* monoclinic Hf4Sn2N3 in C2/m, no. 12: r2SCAN cell volume per atom 16 Å³ per atom
* trigonal CuNiTe2 in P-3m1, no. 164: r2SCAN ρ 8.08 g cm⁻³, energy above the lowest-energy combination of other phases 99 meV atom⁻¹, cohesive energy 3.34 eV/atom, D(E_F) 0.56 per eV per atom
* tetragonal Li17Al17As4Se8S20 in P-42m, no. 111: r2SCAN shear modulus 25 GPa, Young's modulus E 65 GPa
* tetragonal LiAgB2S4 in I-4, no. 82, phosphorus incorporated on the sulfur sublattice (PS): the study of a defect (r2SCAN, along one configuration coordinate) room-temperature linewidth of the acceptor emission band 0.29 eV, total Huang-Rhys (HR) factor of the defect centre 4.6
* wurtzite GaN in P63mc, (10-10) surface: r2SCAN VBM depth below vacuum 5.9 eV [lab value: GaN (P63mc): ionisation energy = 7.5 eV (p-type; sum of electron affinity and band gap)]
* monoclinic ordered MgIn0.2Ga1.2Al0.6Te4 in C2, no. 5: r2SCAN cell volume per atom 33 Å³ per atom
* monoclinic Gd2TiO5 in P21/c, no. 14: HSE06 (remark: without LO-TO splitting) ω_max(Γ) 848 1/cm
* cubic La3AsS3 in P213, no. 198: r2SCAN magnetic moment per atom 0.0 μB/atom
* monoclinic ordered Sn0.5Ge0.5F4 in C2/m, no. 12: r2SCAN magnetic moment per atom 0.0 μB/atom
* hexagonal LaMgGa in P-62m, no. 189, (0001) slab: r2SCAN surface energy σ 1.2 J/m2
* monoclinic Bi2Si2O7 in C2/m, no. 12: HSE06 theoretical band gap 3.5 eV
* hexagonal NaYSn in P63/mmc, no. 194: r2SCAN cell volume per atom 27 Å³ per atom
* Mg31Pd2Zr15O64 in Pm: r2SCAN cell volume per atom 13 Å³ per atom
* MgPd5Te4 in C2: PBEsol bulk modulus K 80 GPa
* monoclinic Cs3ZnVSe5 in C2/m, no. 12: r2SCAN+rVV10 ρ 4.33 g cm⁻³, energy above the lowest-energy combination of other phases 24 meV atom⁻¹, cohesive energy 3.45 eV/atom
* orthorhombic ordered ZnTe0.8S0.2 in Imm2, no. 44: r2SCAN+rVV10 shear modulus 27 GPa, Young's modulus E 69 GPa
* RHO-type zeolite SiO2: r2SCAN magnetic moment per atom 0.0 μB/atom
* triclinic Li4CaMg2Ge2N6 in P-1, no. 2: r2SCAN ρ 3.43 g cm⁻³, energy above the lowest-energy combination of other phases 40 meV atom⁻¹, cohesive energy 3.93 eV/atom
* cubic ordered Hg0.125Cd0.875Te in F-43m, no. 216: r2SCAN+rVV10 shear modulus 14 GPa, Young's modulus E 37 GPa
* orthorhombic K2ZnGeO4 in Pca21, no. 29: HSE06 theoretical band gap 4.8 eV
* TiHg2 in I4/mmm: r2SCAN shear modulus 31 GPa, Young's modulus E 83 GPa
* cubic Lu6Ni16Ge7 in Fm-3m, no. 225, hydrogen interstitial (H_i): r2SCAN Δμ_tot of the cell upon incorporation of a single H atom 0.00 μ_B
* Bi6IrO12 in R-3: r2SCAN shear modulus 26 GPa, Young's modulus E 71 GPa
* monoclinic AgCdZnTe3 in C2/m, no. 12, (101) slab: r2SCAN+rVV10 workfunction 5.1 eV